intermetallic Ir$_{7}$Cu (Fm$\bar{3}$m, no. 225) / PET-OMat-S (machine-learned potential) / frequency of the lowest Γ-point optical mode (negative values denote imaginary frequencies) 74.63 cm⁻¹
Au$_{2}$CS$_{3}$ (P2$_{1}$/m, no. 11) / optB88-vdW / formation enthalpy 0.09 eV/atom